Simulation summary

* C10H8N2O2S [P-1]: mBEEF (remark: doubtful) CBM effective mass 4.43 m_0
* Mn3Al5 [P4/mmm]: rMS-RPBEl average volume per atom 13.2 Å3/atom
* Ru3Ni2Cu [P3m1]: vdW-DF N(E) within ~0.2 eV of EF 1.068 states/eV per atom
* SbB4P5 [R3m]: PET-MAD-S 1.6 (machine-learned potential) (remark: without LO-TO splitting) highest optical phonon frequency at Γ 813 cm^-1
* ordered SnS0.5Se1.5 [C2/m], C2/m ordering, 46% unlike pairs: r²SCAN+D3(BJ) CBM effective mass 0.56 m_0
* Mg2SnHg2S5 [R3m]: BEEF-vdW N(E) within ~0.2 eV of EF 0.155 states/eV per atom
* chalcopyrite CuGaSe2 [I-42d], +3.6% shear deformation between [110] and [001]: HSE06 calculated bandgap 1.33 eV [experimental value: unstrained CuGaSe2 (I-42d): band gap 1.68 eV (bulk)]
* Ba3SiS4O [R3m], at 0.5 GPa: PBEsol+D3 average volume per atom 26.6 Å3/atom